Compound	Space group	Functional	Remark	Result
Na3Cl	P4/mmm	r2SCAN+rVV10	elastically unstable	elastic constant (C11) 38.8 GPa; elastic constant (C12) 1.8 GPa; elastic constant (C13) 4.1 GPa; elastic constant (C33) 24.5 GPa; elastic constant (C44) 4.4 GPa; elastic constant (C66) -0.6 GPa
MgTiN2	I41/amd	DFT (r2SCAN)	-	elastic constant (C11) 438 GPa; elastic constant (C12) 170 GPa; elastic constant (C13) 124 GPa; elastic constant (C33) 378 GPa; elastic constant (C44) 200 GPa; elastic constant (C66) 200 GPa
V5Ru6Zn	Cmmm	DFT (r2SCAN)	-	elastic constant (C44) 118 GPa; elastic constant (C55) 120 GPa; elastic constant (C66) 100 GPa
La2Ga	Pnma	DFT (r2SCAN)	-	elastic constant (C44) 18.8 GPa; elastic constant (C55) 18.9 GPa; elastic constant (C66) 18.5 GPa
Ti3Ir2Zn2	Cmmm	DFT (r2SCAN)	-	elastic constant (C11) 265 GPa; elastic constant (C12) 132 GPa; elastic constant (C13) 142 GPa; elastic constant (C22) 298 GPa; elastic constant (C23) 71.6 GPa; elastic constant (C33) 280 GPa
SrMnZrN3	P21/m	DFT (r2SCAN)	-	elastic constant (C46) 26.9 GPa
Sr2Au3Ga4Si2	Cmmm	DFT (r2SCAN)	-	elastic constant (C11) 109 GPa; elastic constant (C12) 73.9 GPa; elastic constant (C13) 46.5 GPa; elastic constant (C22) 134 GPa; elastic constant (C23) 52.7 GPa; elastic constant (C33) 110 GPa
SrAgScTe3	Cmcm	r2SCAN+rVV10	-	elastic constant (C44) 6.9 GPa; elastic constant (C55) 23.9 GPa; elastic constant (C66) 32.7 GPa
Er7IrI12	R-3	r2SCAN+rVV10	-	elastic constant (C11) 46.2 GPa; elastic constant (C12) 13.4 GPa; elastic constant (C13) 11.3 GPa; elastic constant (C33) 40.0 GPa; elastic constant (C44) 14.3 GPa; elastic constant (C14) 3.0 GPa
Zr2Ni3Al5	Cmc21	DFT (r2SCAN)	-	elastic constant (C44) 46.6 GPa; elastic constant (C55) 90.3 GPa; elastic constant (C66) 85.7 GPa
YNbGe	I4/mmm	DFT (r2SCAN)	-	elastic constant (C11) 145 GPa; elastic constant (C12) 125 GPa; elastic constant (C13) 54.1 GPa; elastic constant (C33) 191 GPa; elastic constant (C44) 69.9 GPa; elastic constant (C66) 102 GPa
K-phase YSiO2N	C2/c	DFT (r2SCAN)	-	elastic constant (C11) 178 GPa; elastic constant (C12) 52.5 GPa; elastic constant (C13) 116 GPa; elastic constant (C22) 186 GPa; elastic constant (C23) 120 GPa; elastic constant (C33) 279 GPa
IrPt2Ge4	C2/m	DFT (r2SCAN)	-	elastic constant (C11) 326 GPa; elastic constant (C12) 100 GPa; elastic constant (C13) 100 GPa; elastic constant (C22) 165 GPa; elastic constant (C23) 117 GPa; elastic constant (C33) 258 GPa
IrCuB	Fdd2	DFT (r2SCAN)	-	elastic constant (C11) 287 GPa; elastic constant (C12) 112 GPa; elastic constant (C13) 190 GPa; elastic constant (C22) 296 GPa; elastic constant (C23) 161 GPa; elastic constant (C33) 348 GPa
Sc2Hf3Zr2	C2/m	DFT (r2SCAN)	-	elastic constant (C44) 44.8 GPa; elastic constant (C55) 51.6 GPa; elastic constant (C66) 56.5 GPa; elastic constant (C15) 0.0 GPa; elastic constant (C25) 2.6 GPa; elastic constant (C35) 2.2 GPa
C6H6CoNO3P	P-1	r2SCAN+rVV10	-	elastic constant (C45) 2.5 GPa; elastic constant (C46) 2.0 GPa; elastic constant (C56) 2.1 GPa
Hf3NiGa2Al3	P-62m	DFT (r2SCAN)	-	elastic constant (C11) 224 GPa; elastic constant (C12) 82.7 GPa; elastic constant (C13) 97.1 GPa; elastic constant (C33) 229 GPa; elastic constant (C44) 120 GPa
Cr3Rh7	C2/m	DFT (r2SCAN)	-	elastic constant (C44) 177 GPa; elastic constant (C55) 108 GPa; elastic constant (C66) 176 GPa; elastic constant (C15) 28.3 GPa; elastic constant (C25) 0.8 GPa; elastic constant (C35) -31.7 GPa
NaFeNbSe3	P21/m	DFT (r2SCAN)	-	elastic constant (C11) 45.8 GPa; elastic constant (C12) 19.2 GPa; elastic constant (C13) 35.8 GPa; elastic constant (C22) 110 GPa; elastic constant (C23) 30.2 GPa; elastic constant (C33) 89.4 GPa
Cu6Zn	R-3	DFT (r2SCAN)	-	elastic constant (C15) -24.8 GPa
SrCuIrO6	C2	DFT (r2SCAN)	-	elastic constant (C44) 27.7 GPa; elastic constant (C55) 38.0 GPa; elastic constant (C66) 34.0 GPa; elastic constant (C15) 13.0 GPa; elastic constant (C25) -20.7 GPa; elastic constant (C35) 2.2 GPa
Sc6P2O	P21/c	DFT (r2SCAN)	-	elastic constant (C46) -1.2 GPa
YTi2Sn	Cmcm	DFT (r2SCAN)	-	elastic constant (C11) 125 GPa; elastic constant (C12) 57.1 GPa; elastic constant (C13) 72.7 GPa; elastic constant (C22) 161 GPa; elastic constant (C23) 57.1 GPa; elastic constant (C33) 124 GPa
Nb4AlSnC2	P-6m2	DFT (r2SCAN)	-	elastic constant (C11) 293 GPa; elastic constant (C12) 91.9 GPa; elastic constant (C13) 131 GPa; elastic constant (C33) 276 GPa; elastic constant (C44) 123 GPa